crystal  symmetry  case  method  remark  result  experimental value
TiPtSTe3  Pm  -  LDA  doubtful: it includes the strain energy of another functional's geometry  enthalpy of formation -0.67 eV per atom  -
B1 tantalum monocarbide  -  -  vdW-DF-cx  -  mean density of states in a window of roughly ±0.2 eV centred on EF 0.317 states/eV per atom; ⟨vF⟩ 9.542 10⁵ m/s  -
gold(110) surface  Im3̄m  thickness t = 9.2 Å  PW91  -  mean density of states in a window of roughly ±0.2 eV centred on EF 0.305 states/eV per atom  -
rock-salt rubidium hydride(110) surface  Fm3̄m  thickness t = 16.8 Å  GGA-PBEsol  -  E_surf 0.27 J m-2  -
Ta₂Nb₂CN₂  F222  -  GGA-PBE  -  mean density of states in a window of roughly ±0.4 eV centred on EF 0.437 states/eV per atom  -
Nb₂W₂S₅Te₃  Pm  -  r2SCAN+D3(BJ)  -  enthalpy of formation -0.78 eV per atom  -
ordered WS₁.₅Se₀.₅  Pmn2₁  two-dimensional (2D) nanosheet, 2 monolayers  HSE03  -  theoretical band gap 1.64 eV  -
LiAgTe (lithium silver telluride)  F4̄3m  (110) facet, thickness t = 9.2 Å  CHGNet 0.3.0+D3(BJ) (machine-learned potential)  -  E_surf 0.42 J m-2  -
Al₃In₂P₃Sb₂  Cm  -  GGA-PBE  -  CBM effective mass 0.09 mₑ  -
3R-tungsten disulphide  R3m  two-dimensional (2D) nanosheet, 4 monolayers  PBE+D3(BJ)  -  mean nearest-neighbour distance 2.408 Å; z_max − z_min of the atomic positions 21.33 Å; mean layer spacing 6.058 Å  -
wurtzite-derived zinc silicon nitride(100) surface  -  thickness t = 5.2 Å  GGA-PBEsol  -  electron affinity (EA) 3.31 eV  -
HfZr3C4  Pm-3m  Ti substituting for Zr, 1 in 12  r²SCAN  -  mean density of states in a window of roughly ±0.4 eV centred on EF 0.133 states/eV per atom  -
cadmium hafnate(112̄0) surface  R3c  thickness t = 8.3 Å  GGA-PBE  -  electron affinity (EA) 4.00 eV  -
monoclinic sodium nickelate(100) surface  -  thickness t = 10.0 Å  r²SCAN  -  electron affinity (EA) 5.57 eV  -
TiNbCuAl₅ intermetallic  P4/mmm  substitutional Hf impurity at the Nb site, 1/4 substitution  r²SCAN  -  lattice parameter a 3.822 Å; unit cell dimension c 8.559 Å; average bond length at the dopant site (12 nearest neighbors) 2.889 Å; volume change per atom 1.300 %  -
SnPtSe₄ (tin platinum selenide)  C2/m  -  GGA-PBE  -  mean density of states in a window of roughly ±0.2 eV centred on EF 0.130 states/eV per atom  -
Rb₃AgAu₂C₆N₆  P1̄  -  GGA-PBE  -  density 3.083 g/cm3; mean nearest-neighbour distance 1.623 Å; lattice parameter a 7.999 Å; lattice parameter b 8.001 Å; unit cell dimension c 9.955 Å; average distance between Au and its 2 nearest neighbours 1.977 Å  -
indium(III) phosphide(110) surface  -  thickness t = 4.2 Å  GGA-PBE  -  mean nearest-neighbour distance 2.507 Å; z_max − z_min of the slab's atomic positions 2.576 Å; smallest interatomic separation 2.507 Å  -
AlVSe₂Te₂  Pm  two-dimensional (2D) nanosheet, 2 monolayers  vdW-DF-C09  -  mean density of states in a window of roughly ±0.2 eV centred on EF 0.484 states/eV per atom; largest atomic spin magnetic moment 1.086 μ_B  -
α-iron(001) surface  -  thickness t = 5.7 Å  LDA  -  mean density of states in a window of roughly ±0.2 eV centred on EF 1.512 states/eV per atom; spin polarization near the Fermi level -67.69 %; largest atomic spin magnetic moment 3.028 μ_B  -
YAgTe₂ (yttrium silver telluride)  P4̄2₁m  (100) facet, thickness t = 13.8 Å  MACE-MPA-0 (machine-learned potential)  -  E_surf 0.36 J m-2  -
HfTiGe2Si2  F222  (110) surface, 4.3 Å film  GGA-PBEsol  -  E_surf 1.49 J m-2  -
B₂Te₅(100) surface  I4/m  thickness t = 7.6 Å  revPBE  -  theoretical band gap 0.92 eV  -
Al2B3N5  C2  neutral N vacancy (site 2 of 3), 30-atom cell, from the pure elements  GGA-PBE  doubtful: it includes the strain energy of another functional's geometry  defect formation enthalpy ΔHf 5.02 eV  -
ZrSnS₃Se  P3m1  neutral Se vacancy, calculated in a cell of 24 atoms  rev-vdW-DF2  doubtful: the moment doesn't fit the electron count, so bands are partly filled on this k-mesh  total spin magnetic moment of the cell 1.335 μ_B; largest atomic spin magnetic moment 0.199 μ_B  -
BaCP2  R-3m  (10-10) surface, 9.0 Å film  HSE06@PBE  -  theoretical band gap 1.41 eV  -
ordered CdS₀.₅Se₀.₅(112̄0) surface  R3̄m  thickness t = 4.0 Å  GGA-PBE  -  electron affinity (EA) 4.30 eV  -
RbZnBr₃ (rubidium zinc bromide)  P6₃/mmc  -  MS2  -  theoretical band gap 3.48 eV  -
GeSi₃C₃Sn  P3m1  neutral Si vacancy (next to 4 C), calculated in a cell of 32 atoms  r²SCAN  -  mean radial displacement of the defect's first coordination shell (positive outward) 0.235 Å; displacement d_max of the most displaced host atom 0.305 Å  -
beryllium bromide  P3₁21  neutral interstitial Br, Be-rich environment, 27 atoms per supercell  MACE-MPA-0 (machine-learned potential)  -  defect formation enthalpy ΔHf 2.68 eV  -
gallium(III) phosphide(110) surface  -  thickness t = 5.8 Å  LAK  -  electron affinity (EA) 4.80 eV  electron affinity = 3.45 eV (single crystal, (110) face, cleaved surface, approximate preliminary value, photoemission)
Fe₃Co₂Ni intermetallic  P4/mmm  (110) facet, thickness t = 4.1 Å  GGA-PBEsol  -  theoretical band gap 0.00 eV  -